O vacancy near the interface of SiO2 on relaxed Si0.25Ge0.75(001), a-SiO2 side, 1.5 Å from interface 1, site with 2 Si nearest neighbors
functional: TASK
remark: one site in one model; shallow levels aren't counted
stable charge state across the Si0.25Ge0.75 band gap: 0.00 e